Calculated properties

| formula | space group | case | theory | density of electronic states g(E) within roughly 0.2 eV on either side of the Fermi level [states/eV per atom] | Fermi-surface average of vF [10⁵ m/s] | strain energy [meV atom⁻¹] | average in-plane stress (tensile positive) [GPa] |
|---|---|---|---|---|---|---|---|
| hexagonal ZrTi2 | P6/mmm | under biaxial strain of +1% in the (0001) plane | r2SCAN meta-GGA | 0.934 | 2.376 | 2.254 | 2.213 |